Calculated properties

## bare Ru(0001) versus amorphous SiO2 with 4.1 OH per nm², initial uptake of tricarbonyl(trimethylenemethane)ruthenium with no inhibitor, precursor at 10 Pa
transition-state theory on r2SCAN+rVV10 (no better than guessing on published processes) results
remark: this method missed its lab check on sticking probabilities; first steps on ideal surfaces, not a film's selectivity; one patch of a glass that a learned potential made; the limits are for a further step that takes 1 s or no time; the reference surface relaxed to a lower form; the slab has a lower form; this approach missed its lab check on selectivity; uptake on Ru(0001) may be too high
lower limit of log10 of the uptake rate on Ru(0001) over that on SiO2 (250 °C): 7.3
lower limit of log10 of the uptake rate on Ru(0001) over that on SiO2 (350 °C): 7.0
upper limit of log10 of the uptake rate on Ru(0001) over that on SiO2 (250 °C): 8.8
upper limit of log10 of the uptake rate on Ru(0001) over that on SiO2 (350 °C): 10.3